Computed values

PdZrSr2O6 (Fm-3m, no. 225) / LDA / cell volume per atom 12.5 Å³/atom
MnAg2BaS4 (I222, no. 23) / SevenNet-0 (machine-learned potential) (remark: doubtful: it relaxed to a cell whose proportions differ from the given one's by over 8%) / cell volume per atom 23.2 Å³/atom
NiPd4Co5 (P3m1, no. 156) / MACE-MPA-0 (machine-learned potential) / cell volume per atom 12.9 Å³/atom
Re2Mo2SSe7 (Cm, no. 8), -1.6% [001] uniaxial strain / rev-vdW-DF2 / cell volume per atom 20.0 Å³/atom